Calculated properties

[RPBE on r2SCAN geometries] fluorinated (-111) surface of monoclinic HfO2 with 18.3 fluorine atoms per square nanometer, recoil ejection of HfF from the surface, kick 25° from the outward normal at a random open azimuth to the group HfF as a whole, which has 3 Hf-O and 4 Hf-F bonds to the surface and whose Hf lies 1.78 Å below the highest atom, 1.31 nm² cell at 0 K (remark: not checked against measurements): rigid separation energy of neutral HfF from the surface (no atoms relaxed) = 17.59 eV
[r2SCAN+rVV10 on r2SCAN geometries] initially bare TiN(100), then modified (N replaced by 3 F: 1.4 per nm²), recoil ejection of Ti from the surface, kick along the outward normal to the Ti atom, which has 4 Ti-N and 1 Ti-F bonds to the surface and lies 2.04 Å below the highest atom, 0.71 nm² cell at 0 K (remark: not checked against measurements; the free atom's calculated spin isn't the real one's): single-point removal energy of neutral Ti with no geometry optimization = 8.68 eV
[r2SCAN+rVV10 on r2SCAN geometries] initially bare Mo(100), then modified (added F: 7.6 per nm²), recoil ejection of MoF from the surface, kick along the outward normal to the group MoF as a whole with ligands that it shared with its neighbours, which has 8 Mo-Mo and 1 F-Mo bonds to the surface and whose Mo lies 1.60 Å below the highest atom, 0.79 nm² cell at 0 K (remark: the same calculation in r2SCAN missed its lab check on differences between elements' cohesive energies): rigid separation energy of neutral MoF from the surface (no atoms relaxed) = 7.47 eV
[r2SCAN] (111)-oriented copper with 18.2 × 10¹⁴ sulfur atoms/cm² added to its bare surface, recoil ejection of S from the surface, primary knock-on atom S in the topmost position, 3 S–Cu bonds to the slab, directed along the normal toward vacuum, 0.66 nm² cell, 0 K (remark: this method missed its lab check on differences between elements' cohesive energies): single-point removal energy of neutral S with no geometry optimization = 4.68 eV
[r2SCAN] Si(110) with singly terminated top-layer atoms (7.2 per nm² carrying F instead of H, any others keeping H), recoil ejection of F from the surface, fluorine at a depth of 0.03 Å from the slab's highest atom, attached through 1 F–Si bond, recoiling perpendicularly outward, 0 K, 1.25 nm² cell (remark: this method missed its lab check on differences between elements' cohesive energies): single-point removal energy of neutral F with no geometry optimization = 5.66 eV
[r2SCAN] chlorine-terminated germanium (100) in the 2×1 reconstruction (one Cl at each end of every dimer), recoil ejection of GeCl from the surface, θ = 50° from the outward normal, φ random over open azimuths, GeCl kicked as a whole, 3 Ge-Ge surface bonds, Ge 2.03 Å beneath the highest atom, 1.28 nm² cell, T = 0 K (remark: this method missed its lab check on differences between elements' cohesive energies): rigid separation energy of neutral GeCl from the surface (no atoms relaxed) = 4.82 eV